[HSE06] tetragonal germanium(IV) oxide, Co(Ge) center, charge -2, spin 3/2, about D2h symmetry, nucleus: Ge with 6 O at 1.81 to 1.93 Å, 2.84 Å from the atom with the most spin, mean of 2 alike (remark: the isotropic part lacks core polarization): germanium-73 hyperfine tensor eigenvalue closest to zero = 2.05 MHz, ⁷³Ge hyperfine principal value A_2 (ordered by magnitude) = 2.30 MHz, largest-magnitude principal value of the ⁷³Ge hyperfine tensor = 2.39 MHz
[optB88-vdW//rev-vdW-DF2] reaction Ni(iPr-amd)2* + H* → Ni(iPr-amd)* + HiPr-amd* on Al-terminated NiAl(100), HiPr-amd: N,N'-diisopropylacetamidine, iPr-amd: N,N'-diisopropylacetamidinate (remark: this method puts whole depositions too far uphill; an adsorbed state has a lower form, perhaps behind a barrier): ΔE_rxn (species adsorbed separately) = -5.19 eV
[PBEsol on HSE06 geometries] non-crystalline HfO2 layer over a non-crystalline Al2O3 underlayer, O vacancy (charge 0; 5.1 Å into the amorphous Al2O3 from the interface; nearest its centre are Al at 1.5 Å, Al at 1.8 Å and Al at 2.0 Å) in a stack (remark: atoms' shifts narrowly missed their lab check; one small model of the interface): mean initial-state O 1s core-level shift (CLS) in binding energy due to the defect for 2 atoms at 2.7 Å from its centre = -0.14 eV, defect-induced initial-state ΔE_B(O 1s) for one atom at a distance of 2.9 Å from the defect center = -0.30 eV, defect-induced O 1s BE shift without final-state effects (one atom 3.0 Å from the defect center, lower signed value of the 2 site types there) = -0.13 eV, defect-induced O 1s BE shift without final-state effects (one atom 3.0 Å from the defect center, higher signed value of the 2 site types there) = 0.02 eV, defect-induced initial-state ΔE_B(Al 2p) for one atom at a distance of 3.2 Å from the defect center = 0.17 eV, defect-induced initial-state ΔE_B(Al 2p) for one atom at a distance of 3.3 Å from the defect center = -0.05 eV
[r2SCAN] amorphous Ga-Zn oxide (Ga:Zn = 1:1), Ga atom (bonded to 4 O and 1 H; to 4 O without the defect; 1.86 Å from the defect) at an O vacancy holding one H (charge +1; as H on metal; the missing O was bonded to 2 Ga and 1 Zn; nearest metals Ga at 1.8 Å, Ga at 1.9 Å, Zn at 2.6 Å, Zn at 2.9 Å and Ga at 3.3 Å) (remark: such values missed their lab check; a learned potential made the glass): ⁷¹Ga quadrupolar coupling constant C_Q = -21.9 MHz, asymmetry η_Q of the quadrupole coupling tensor = 0.52
[HSE06 ΔSCF on r2SCAN+rVV10 geometries] clean (110) surface of In0.5Ga0.5As, surface Ga atom (bonded to 3 As, and to Cl of the adsorbate; 0.6 Å below the adsorbate-free surface's top heavy atom) beside intact adsorbed HfCl4, at a coverage of 0.69/nm² (remark: its lab check passed, but had no case like this; the alloy is an ordered stand-in): Ga 2p3/2 core-level shift with respect to the substrate line = 0.06 eV
[r2SCAN] 4H-SiC (P63mc) with Be on 6.25% of the C sites (3.0×10²¹ cm⁻³), periodic array of neutral dopants, site beside 4 Si (quasi-cubic), at the undoped r2SCAN lattice, site symmetry 3m, no spin-orbit coupling (remark: not checked against measurements; another form is close in energy, and other methods may prefer it): dopant-induced shift of the lowest split conduction-band-edge level in the minority spin channel = -0.026 eV, weight of the conduction band minimum (CBM) state in its lowest split level, minority spin = 46 %, dopant-induced shift ΔE of the second-lowest sublevel of the minority-spin conduction-band edge = 0.422 eV, spectral weight of the second-lowest-energy component of the split conduction band minimum in the minority-spin channel = 27 %, minority-spin shift of the third-lowest conduction-band-edge sublevel upon doping = 0.523 eV, spectral weight of the third-lowest CBM-derived level (minority spin) = 20 %
[r2SCAN-D4//ωB97X-D3(BJ)] the gas-phase abstraction Ru(EtCp)(dmpd) + F → Ru(cyclo[C(CHCH3)CHCHCHCH])(dmpd) + HF, dmpd: 2,4-dimethylpentadienyl (remark: the same calculation in ωB97M-V missed its lab check on transition metals' reaction enthalpies): enthalpy change of the reaction at 298 K = -204.4 kJ mol⁻¹
[HISS] wurtzite AlN (P63mc), Zn on Al's site next to interstitial H, net spin 1 μB at charge -1 and 0 μB at charge -2 (remark: one charge is never the lowest (negative U); the pair isn't bound at some charges; such barriers missed their lab check, and real ones can be far lower): classical barrier for electron capture at charge state -1 (configuration-coordinate diagram) = 0.38 eV, ΔE_b for e⁻ capture (Marcus), initial charge state -1 = 0.51 eV, hole capture barrier from Marcus theory (initial charge state -2) = 0.47 eV
[HSE06-D3(BJ) on r2SCAN+rVV10 geometries] untwisted (0°) bilayer MgBr2 in the AbC BcA registry, anion positions in capital letters, lowest atomic plane first (remark: not checked against measurements; sensitive to the layer spacing, which this method didn't relax): ΔE relative to AbC AbC stacking = 2.45 meV per unit cell
[HSE06] zinc-blende GaP (F-43m), Cu on Ga's site, net spin 2 μB at charge 0 and 1 μB at charge -1 (remark: such values missed their lab check): spectral width of the emission at T = 0 K (h⁺ capture, initial q = -1) = 0.11 eV
[r2SCAN+rVV10] polar orthorhombic ZrO2 (space group Pca2_1) with 6.25% of the cations replaced by Y and 3.12% of the anions replaced by Cl, unstressed, disorder represented by a single Zr30Y2O62Cl2 quasirandom cell: volume per cation = 34.79 Å^3, mean polar displacement of the anions from their fluorite sites = 0.304 Å
[r2SCAN on r2SCAN+rVV10 geometries] hydroxylated anatase TiO2(001) at a terminal OH coverage of 4.7 nm⁻², Mo atom (bonded to 6 F, and to O of the surface) of intact adsorbed MoF6, at a coverage of 0.78/nm² (remark: the real surface's full reconstruction is left out; at best metastable, as a reacted form is lower; less sure, as electrons probably drifted into a level that the hole pulls down): Bader charge of Mo with the core hole (hole charge included) = 2.76 e, Bader electrons gained by the adsorbate upon core-hole creation (overestimates the charge transfer) = 0.69
[rev-vdW-DF2] Al(CH3CH(CH2)CH3)3 adsorbed on Al/Sc-terminated Al3Sc(111) precovered with 6.9 Cl per nm², lateral cell area: 2.03 nm²: net QTAIM charge on the adsorbate = 0.06 e, adsorption-induced work function change = 0.25 eV, highest-frequency harmonic mode of the adsorbate = 2999 cm⁻¹
[r2SCAN] amorphous In-Ga-Zn oxide (In:Ga:Zn = 3:1:2), Ga atom (with a share of the trapped electrons; neighbours O at 1.88, 1.90 and 1.93 Å; nearest metal Zn at 2.41 Å; 2.97 Å from the defect) at interstitial H (charge -1; as a hydroxyl; nearest metals Ga at 2.3 Å, In at 2.6 Å, In at 2.8 Å, In at 2.8 Å and Ga at 3.0 Å) (remark: such values missed their lab check; a learned potential made the glass; it may ionize in a larger cell; metals trap two of the electrons, and in HSE06 such forms are almost never as stable as charge +1; the sign means little, as η is near 1): ⁷¹Ga quadrupolar coupling constant C_Q = 10.7 MHz, asymmetry η_Q of the quadrupole coupling tensor = 0.93
[DD-r2SCAN] zincblende gallium monoarsenide (F-43m, #216), As(Ga)–v(Ga) center, net magnetization 1 μB (q = 0), 0 μB (q = -1) (remark: such values missed their lab check): energy of the effective phonon mode at charge 0, 1D configuration coordinate for the 0/-1 transition = 11 meV, reorganisation energy λ for q = -1, starting at the q = 0 equilibrium geometry = 0.22 eV, S_HR in charge state -1, from the geometry of charge state 0 = 15, energy of the effective phonon mode at charge -1, 1D configuration coordinate for the 0/-1 transition = 14 meV, photoluminescence linewidth at 0 K for recombination of a conduction-band electron with the defect in charge state 0 = 0.15 eV
[r2SCAN+rVV10//rev-vdW-DF2] surface step SiH2I2* → SiHI2* + H* on the Si-terminated (011) facet of MnP-structured RhSi (axis convention b < a < c) at 12.6 Si/nm² precoverage, lateral cell area: 1.58 nm² (remark: the same calculation in rev-vdW-DF2 missed its lab check on clean surfaces' barriers; the search may have missed a lower arrangement of the layer): activation energy (E_a) relative to the adsorbed reactant state = 0.32 eV, reverse activation energy relative to the separately adsorbed products = 1.30 eV, E_TS relative to the gas-phase reactant = -0.34 eV